Task: estimate the PBEsol+DMFT result for V₃MnGa₂C₂ (space group P6̄m2).
Answer: largest persistent d-electron local moment in the paramagnet 1.654 μ_B and maximum short-time (τ = 0) d-shell moment 2.477 μ_B

Q: What does PBEsol+DMFT give for Ti₃Au₂In (space group P4/mmm)?
A: The largest persistent d-electron local moment in the paramagnet is 0.454 μ_B, the maximum short-time (τ = 0) d-shell moment is 1.710 μ_B and the mass enhancement factor is 1.433.

Task: estimate the PBEsol+DMFT result for NaMoIn2F6 (space group I4/mmm).
Answer: largest persistent d-electron local moment in the paramagnet 2.861 μ_B and maximum short-time (τ = 0) d-shell moment 2.956 μ_B

Q: What does PBEsol+DMFT give for Co (space group P4₁32) (ε_biax = -4.5% in the (110) plane)?
A: The largest persistent d-electron local moment in the paramagnet is 0.779 μ_B, the maximum short-time (τ = 0) d-shell moment is 1.613 μ_B and the mass enhancement factor is 2.014.

Q: What does PBEsol+DMFT give for Ca2CrO4 (space group I4/mmm)?
A: The largest persistent d-electron local moment in the paramagnet is 1.691 μ_B, the maximum short-time (τ = 0) d-shell moment is 2.252 μ_B and the mass enhancement factor is 3.377.

Task: estimate the PBEsol+DMFT result for TiMoSnS6 (space group R3).
Answer: largest persistent d-electron local moment in the paramagnet 0.408 μ_B and maximum short-time (τ = 0) d-shell moment 1.863 μ_B

Task: estimate the PBEsol+DMFT result for VIr (space group Pm3̄m).
Answer: largest persistent d-electron local moment in the paramagnet 0.895 μ_B, maximum short-time (τ = 0) d-shell moment 2.032 μ_B and mass enhancement factor 1.558

Q: What does PBEsol+DMFT give for Ir₄NiCu (space group P3m1) (at the lattice parameters of Co₄NiCu)?
A: The largest persistent d-electron local moment in the paramagnet is 0.111 μ_B, the maximum short-time (τ = 0) d-shell moment is 1.015 μ_B and the mass enhancement factor is 1.105.

Task: estimate the PBEsol+DMFT result for BaCuSO (space group Pmmm) (-1.5% [001] uniaxial strain).
Answer: largest persistent d-electron local moment in the paramagnet 0.000 μ_B, maximum short-time (τ = 0) d-shell moment 0.372 μ_B and mass enhancement factor 1.002

Task: estimate the PBEsol+DMFT result for PdAlCl₆ (space group P1̄).
Answer: largest persistent d-electron local moment in the paramagnet 0.660 μ_B and maximum short-time (τ = 0) d-shell moment 1.141 μ_B

Task: estimate the PBEsol+DMFT result for ordered LaNiSn₀.₅Si₀.₅C (space group P4mm).
Answer: largest persistent d-electron local moment in the paramagnet 0.056 μ_B, maximum short-time (τ = 0) d-shell moment 0.969 μ_B and mass enhancement factor 1.166

Task: estimate the PBEsol+DMFT result for MgLaNi₂Sb₂ (space group P3̄m1).
Answer: largest persistent d-electron local moment in the paramagnet 0.061 μ_B, maximum short-time (τ = 0) d-shell moment 0.909 μ_B and mass enhancement factor 1.202